formula  symmetry  system  functional  remark  result
Nb4AsP3  Cc  Cc order with 50% unlike pairs  LDA  doubtful: it includes the strain energy of another functional's geometry  relative energy E_rel (reference: C2 ordering) -1.417 meV/atom
SnC5Si2  P3m1  -  PBE  -  mean density of states in a window of roughly ±0.2 eV centred on EF 0.117 states/eV per atom